Task: estimate the r²SCAN result for BaYAu2 [P4/mmm].
Answer: N(E_F) 0.86 per eV per atom